Simulation summary

Compound & Space group & Case & Theory & Remark & Result \\
\hline
ordered Ba0.75Sr0.25Sn2 & Pmn21, orthorhombic & - & PET-OMAD-S (machine-learned potential) & - & transverse speed of sound in a polycrystal 1.507 km/s; elastic Debye temperature 154.1 K \\
GaAlLa2O6 & R-3, rhombohedral & - & DFT-LDA & doubtful: it includes the strain energy of another functional's geometry & formation energy -3.3 eV per atom \\
Ca2Au3Si & Pmm2 & - & HSE06 hybrid DFT & - & volume 22 Å³ per atom \\
Al3Rh & Pm-3n, cubic & - & optB88-vdW & - & density of states within about 0.2 eV of the Fermi level 0.185 states/eV per atom \\
AlZnTa2 & I4/mmm, tetragonal & - & SOGGA & - & formation energy -0.1 eV per atom \\
Hg2Cd2Mg2Te5S & C2, monoclinic & - & DFT (PBEsol) & - & bulk modulus 42 GPa \\
Fe2CrI6 & C2/m, monoclinic & - & r²SCAN+rVV10 & - & lowest optical phonon at the zone centre (negative if imaginary) 29.48 cm⁻¹ \\
MgSc4C2S & P-6m2 & - & PET-OMat-S (machine-learned potential) & - & shear modulus (Hill average) 37.60 GPa; Young's modulus (Hill average) 96.17 GPa; elastic constant C11 172.1 GPa; elastic constant C12 46.79 GPa; elastic constant C13 23.51 GPa; elastic constant C33 131.0 GPa \\
Zr3VN4 & Pmm2 & on the lattice of Zr3TiN4 & PBEsol+DMFT & - & largest lasting moment of a d shell in the paramagnet 0.575 μB; largest instantaneous moment of a d shell 1.812 μB; mass enhancement of the quasiparticles 1.375 \\
V2TiSi2C5 & P3m1, trigonal & - & HSE06 hybrid DFT & - & volume 11 Å³ per atom \\
AlMo2C MAX phase & - & - & PET-MAD-S 1.6 (machine-learned potential) & - & volume 13 Å³ per atom \\
Zn2AuCaGe & I4mm, tetragonal & - & r2SCAN meta-GGA & - & density of states within about 0.2 eV of the Fermi level 0.299 states/eV per atom; Drude plasma energy (mean over directions) 5.704 eV; Drude plasma energy (in the basal plane) 4.917 eV; Drude plasma energy (along c) 7.019 eV; resistivity times mean free path, ρλ (mean over directions) 14.57 10⁻¹⁶ Ω m²; resistivity times mean free path, ρλ (in the basal plane) 17.57 10⁻¹⁶ Ω m² \\